Computed values

formula  case  functional  remark  minimum intra-cluster Ti-Ti bond length [Å]  shortest distance to a surface Te atom [Å]  cluster charge by Bader (QTAIM) partitioning [e]  cluster-projected net spin moment, Hirshfeld scheme [Bohr magnetons]  binding energy of the cluster to the surface, relative to the free cluster in the same frozen geometry (positive if bound) [eV]
monolayer MoTe2 with an adsorbed Ti_6 cluster  most stable of the structures adsorbed flat  r²SCAN+rVV10  the flat form isn't level  2.49  2.61  3.19  2.1  7.30